[HISS] CoPt₂Ni [R3̄m, rhombohedral], (112̄0) surface plane, film 8.0 angstroms in thickness: theoretical energy gap = 0.00 eV
[r2SCAN-L] LaYNiCu [Amm2, orthorhombic], (1 1 0) surface plane, film 8.5 angstroms in thickness: theoretical energy gap = 0.00 eV
[r2SCAN+SOC] WTiSi₂C₄ [P3m1, trigonal], (112̄0) surface plane, film 7.9 angstroms in thickness: theoretical energy gap = 0.00 eV
[r2SCAN+rVV10] Ge₂BiSb₃Se₈ [Pm, monoclinic]: theoretical energy gap = 0.27 eV
[HSE06] Sc₄FeRh₃ [I4/mmm, tetragonal], (1 0 0) surface plane, film 8.9 angstroms in thickness: theoretical energy gap = 0.00 eV
[HSE06] KAuSe [Cmcm, orthorhombic], (0 1 0) surface plane, film 4.1 angstroms in thickness: theoretical energy gap = 2.69 eV
[PBEsol] Au₆Ag₅In [Immm, orthorhombic], (0 0 1) surface plane, film 18.2 angstroms in thickness: theoretical energy gap = 0.00 eV
[HSE06] MgZrNi [P6̄2m, hexagonal]: theoretical energy gap = 0.00 eV
[HSE12s] YNiZn₃ [P2₁/m, monoclinic], (0 1 0) surface plane, film 6.0 angstroms in thickness: theoretical energy gap = 0.00 eV
[HSE06] Ti4Nb2Mo, (001) film, about 12 Å thick ({11-20} on the underlying hexagonal axes): theoretical energy gap = 0.00 eV
[r²SCAN] ScCuSe₂ [P3m1, trigonal], (112̄0) surface plane, film 7.8 angstroms in thickness: theoretical energy gap = 1.50 eV
[HSE06] SrMg₂F₆ [P3̄1m, trigonal], (101̄1) surface plane, film 13.6 angstroms in thickness: theoretical energy gap = 8.32 eV
[HSE03] PrAlH₆ [R3̄m, rhombohedral]: theoretical energy gap = 3.08 eV
[HSEsol] VPd₂NiGe₂ [P2₁/m, monoclinic], (1 0 0) surface plane, film 12.4 angstroms in thickness: theoretical energy gap = 0.00 eV
[rVV10] Nb₂RhS₆ [C2/m, monoclinic], nanosheet, 2 ML: theoretical energy gap = 0.00 eV
[PBEsol] BiSbSi₃S₉ [P6₃, hexagonal]: theoretical energy gap = 1.85 eV